Computed values

Si (space group Fd-3m), in tension along [210], other stresses relaxed; RPBE (remark: the same calculation in r2SCAN missed its lab check); theoretical tensile strength, taken at the first true-stress peak 19.1 GPa
AlN (space group P63mc), ordered alloy with Cd on 1 of 8 Al sites, wurtzite structure, neutral Al7CdN8 cell of symmetry P3m1, in tension along [0001], other stresses relaxed; r2SCAN (remark: not checked against measurements; earlier instabilities weren't tested; the crystal gives way abruptly); theoretical tensile strength, taken at the first true-stress peak 33.6 GPa; nominal tensile strain at the stress maximum 13.8 %
gallium arsenide (GaAs) (space group F-43m, no. 216), periodically ordered alloy containing 1 Sc_Ga per 8 Ga lattice sites, F-43m Ga7ScAs8 cell, zero net charge, [111] tensile loading, transverse and shear stresses relaxed; HSE06 on r2SCAN geometries (remark: not checked against measurements; a rough estimate, from a coarse k-mesh; earlier instabilities weren't tested); ideal tensile strength estimated at the r2SCAN peak strain 10.7 GPa
indium phosphide (InP) (space group F-43m, no. 216), under [221] uniaxial tensile stress; HSE06 on r2SCAN geometries (remark: the same calculation in r2SCAN missed its lab check); ideal tensile strength estimated at the r2SCAN peak strain 12.7 GPa